[r2SCAN+rVV10] Ru (0001), bare, reaction HfCp(NMe2)3 → C11H22HfN3* + H* (by C-H scission; HfCp(NMe2)3 = (cyclopentadienyl)tris(dimethylamido)hafnium) at a full inhibitor layer of diethyl sulfide (bound by Et2S → C2H5S* + C2H5*; 2.5 per nm²), less one molecule per cell,, 1.57 nm² periodic slab model: reacting C-H distance at the transition state = 1.47 Å, reacting H-Ru distance at the transition state = 1.67 Å, reacting C-Ru distance at the transition state = 2.09 Å
[r2SCAN+rVV10] W (110), bare, reaction Hf(NMe2)4 → C8H23HfN4* + H* (by C-H scission; Hf(NMe2)4 = tetrakis(dimethylamido)hafnium) at a full inhibitor layer of isopropanol (bound by iPrOH → C3H7O* + ½ H2; 4.0 per nm²), 1.48 nm² periodic slab model: reacting C-H distance at the transition state = 1.59 Å, reacting H-W distance at the transition state = 1.89 Å, reacting C-W distance at the transition state = 2.38 Å
[r2SCAN+rVV10] Cu (111), bare, reaction Hf(NMe2)4 → C8H23HfN4* + H* (by C-H scission; Hf(NMe2)4 = tetrakis(dimethylamido)hafnium) at a full inhibitor layer of diethyl sulfide (bound by Et2S → C4H9S* + ½ H2; 2.7 per nm²), 1.48 nm² periodic slab model (remark: the inhibitors move aside, over an unknown barrier): reacting C-H distance at the transition state = 2.03 Å, reacting H-Cu distance at the transition state = 1.78 Å, reacting C-Cu distance at the transition state = 3.10 Å